Simulation summary

triclinic IrRu2V (space group P1) by r2SCAN → compression modulus 316 GPa
orthorhombic C4H10AuO2PSe2 (space group Iba2) by r2SCAN+rVV10 → H–C nearest-neighbor distance 1.09 angstrom, C–O nearest-neighbor distance 1.46 angstrom, P–O nearest-neighbor distance 1.58 angstrom, P–Se nearest-neighbor distance 2.18 angstrom, Au–Se nearest-neighbor distance 2.43 angstrom
triclinic samarium(III) selenite (space group P-1) by r2SCAN → K/G 1.62, longitudinal sound velocity 3.81 km s⁻¹, shear wave velocity 2.22 km s⁻¹, average sound velocity 2.46 km s⁻¹, characteristic Debye temperature Θ 296 K, minimum lattice thermal conductivity 0.75 W/m-K
rhombohedral RbTlB2F8 (space group R-3m) by r2SCAN → enthalpy of formation -3.03 eV/atom